Within LAK on r2SCAN geometries, an In atom (bonded to 5 O; to 6 O without the defect; 2.45 Å from the defect) at an O vacancy holding one H (charge +1; as H on metal; the missing O was bonded to 3 In and 1 Zn; nearest metals In at 1.8 Å, In at 2.5 Å, In at 2.8 Å, In at 2.9 Å and Zn at 3.0 Å) in amorphous InGaZnO4 of low density (5.53 g/cm³) (remark: such values missed their lab check, which had only other elements; a learned potential made the glass; the sign means little, as η is near 1) is found to have a quadrupole coupling constant C_Q of ¹¹⁵In of 264 MHz. Within a mean-field microkinetic model on r2SCAN+rVV10//rev-vdW-DF2 (worse than guessing on published processes), thermal ALD of Mo on Mo(110) from MoH2(EtCp)2, then HI, then H2 (doses: 10 Pa for 2 s then 100 Pa for 10 s then 100 Pa for 10 s, with 5 s purges) (remark: this model missed its lab check; the precursor already loosens a ligand as it lands; the model has no sink for the precursor's carbon, so any that stays limits growth; no growth of Mo, with solid C favoured; that may be false, as this functional puts deposition too far uphill) is found to have a net Mo gain per ALD cycle at a substrate temperature of 300 °C of 0.00 atoms/nm². Within PBEsol, a zb-Al0.67Sc0.33N supercell whose cation sublattice is 4.17% magnesium and whose anion sublattice is 4.17% oxygen (fully relaxed, single Al30Sc16Mg2N46O2 SQS) (remark: not checked against measurements) is found to have an E − E_wz of 108.4 meV per formula unit. the reaction Ti(CH3)Cl2* → TiCl2* + CH3* on Si-terminated C54-TiSi2(111) was studied in harmonic transition-state theory on r2SCAN+rVV10//rev-vdW-DF2 (remark: the same calculation in rev-vdW-DF2 missed its lab check on barriers; a pose that displaces a surface atom is lower), where its log10 of the forward rate constant in s⁻¹ at 200 °C equals 13.0, its log10 of the forward rate constant in s⁻¹ at 300 °C equals 13.1 and its log10 of the forward rate constant in s⁻¹ at 400 °C equals 13.1. Within rev-vdW-DF2//r2SCAN+rVV10, the reaction SiH(NMe2)3 → Si(NMe2)3* + H* (SiH(NMe2)3 = tris(dimethylamino)silane) at a full inhibitor layer of butanethiol (bound by BuSH → C4H9* + S* + ½ H2; 2.7 per nm²) on clean (110) surface of tungsten (supercell area of 1.48 nm²) (remark: not checked against measurements) is found to have a saddle-point energy relative to the isolated reactants of 0.94 eV, a barrier height measured from the adsorbed state of 1.75 eV and a reaction energy to the adsorbed products, relative to the separated reactants of -0.54 eV. Within r2SCAN, an O atom (bonded to 3 Ga and 1 Zn at 1.95 to 2.25 Å) in amorphous gallium zinc oxide with an atomic Ga:Zn ratio of 5:1 (melt-quench model no. 1, without defects) (remark: such values missed their lab check; a learned potential made the glass; the sign means little, as η is near 1) is found to have a C_Q (e²qQ/h) of ¹⁷O of -2.72 MHz and an EFG asymmetry parameter η of 0.92. Within r2SCAN+rVV10, a free-standing (112) slab of tetragonal (P42/nmc) HfO2 with 8 cation layers (indexed with a = 3.6 Å, b = 3.6 Å, c = 5.2 Å, no adsorbates) (remark: not checked against measurements; it may have no barrier to the lower form; only metastable) is found to have an avg. cation Bader charge, cation layer no. 7 from higher-vacuum-level surface of 2.66 e and an avg. cation Bader charge, cation layer no. 8 from higher-vacuum-level surface of 2.59 e. The reaction iPrOH → OiPr* + H* (by O-H scission, opening one of the surface's Si-O bonds; iPrOH = isopropanol) on amorphous SiO2 surface bearing 4.1 OH groups per nm² (A = 1.45 nm², P = 10 Pa) was studied in transition-state theory on rev-vdW-DF2//r2SCAN+rVV10 (remark: this method missed its lab check on sticking probabilities; a higher saddle may lie on the way; a lower path may exist; one patch of a glass that a learned potential made; the slab has a lower form; with estimated vibrations), where its Arrhenius parameter E_a for the rate constant from the adsorbed state at 250 °C equals 1.32 eV, its log10 of the rate constant from the adsorbed state in s⁻¹ at 250 °C equals 0.3, its base-10 logarithm of the reverse rate coefficient in s⁻¹ at 250 °C equals 2.6 and its log10 of forward reaction events per site per second at 250 °C, disregarding the reverse reaction equals -3.4. the reaction Ru(cymene)* + O* → Ru* + cyclo[C(CH(CH3)2)CH(O)CHC(CH3)CHCH]* on Ru(0001) (cymene: p-cymene) was studied in r2SCAN+rVV10//rev-vdW-DF2 (remark: this method puts whole depositions too far uphill), where its ΔE_rxn (species adsorbed separately) equals 1.14 eV. The reaction Cl* + H* → HCl(g) (recombinative desorption) at the two atoms of one dimer (Si-Cl and Si-H) on otherwise H-covered Si(001)-2×1, strained by +3.0% in its plane (2.51 nm² cell) was studied in HSE06-D3(BJ)//r2SCAN+rVV10 (remark: r2SCAN+rVV10 missed its lab check on barriers; no saddle was found), where its ΔE‡ equals 2.95 eV. the reaction Rh(acac)(cod)* → Rh(acac)* + cod* on Rh(111) (acac: acetylacetonate, cod: 1,5-cyclooctadiene) was studied in harmonic transition-state theory on RPBE//rev-vdW-DF2 (remark: the path may rise further; only an estimate, as no saddle converged), where its log10 of the reverse rate coefficient in s⁻¹ per surface site at 300 °C, for unit coverages of the reacting species equals 1.3 and its base-10 logarithm of the reactive sticking coefficient at 300 °C equals -27.8. Within rev-vdW-DF2//PBE0-D3(BJ), the gas-phase reaction Al(CH3)3 → Al(CH3)2 + CH3 (remark: not checked against measurements) is found to have a ΔH_298K of reaction of 328.7 kJ/mol. the reaction CH2OH* → CH2* + OH* on Cu(111) was studied in harmonic transition-state theory on r2SCAN+rVV10//rev-vdW-DF2 (remark: the same calculation in rev-vdW-DF2 missed its lab check on barriers), where its log10 of the forward rate constant in s⁻¹ at 200 °C equals 4.0, its log10 of the forward rate constant in s⁻¹ at 300 °C equals 5.6, its log10 of the forward rate constant in s⁻¹ at 400 °C equals 6.8 and its log10 of the reverse rate coefficient in s⁻¹ per surface site at 300 °C, for unit coverages of the reacting species equals 1.2. Within r2SCAN with HSE06 band edges, Bi on Si's site in beta-Si3N4 [P63/m] (remark: spin-orbit coupling matters here, and is left out; an unsure finite-size correction; the host's gap may be too narrow; this method missed its lab check) is found to have a trap level E_t − E_v (2−/3−) of 5.25 eV and a trap depth E_c − E_t (2−/3−) of 0.52 eV. Within HSE06 on r2SCAN geometries, an O atom (bonded to 2 In and 2 Ga; 3.90 Å from the defect) at an O vacancy holding one H (charge +1; as H on metal; the missing O was bonded to 3 In; nearest metals In at 2.0 Å, In at 2.2 Å, In at 2.5 Å, Ga at 3.4 Å and In at 3.4 Å) in amorphous indium gallium oxide with an atomic In:Ga ratio of 1:1 (remark: such values missed their lab check; a learned potential made the glass) is found to have a C_Q (e²qQ/h) of ¹⁷O of -3.04 MHz. the symmetric (210)[001] tilt GB (Σ = 5) in L1_2-phase Al3Sc decorated with H interstitials (GB solute coverage = 0.89 atoms nm⁻²) was studied in r2SCAN, where its shortest H–Al interatomic distance equals 1.80 Å, its shortest H–Sc interatomic distance equals 2.04 Å and its additional expansion perpendicular to the boundary plane vs. the clean boundary equals 0.01 Å. Within r2SCAN-D4//ωB97X-D3(BJ), the gas-phase dissociative ionization e⁻ + AsCl2Br → AsCl2 + Br⁺ + 2 e⁻ (remark: not checked against measurements) is found to have a thermochemical threshold at 0 K of 14.45 eV.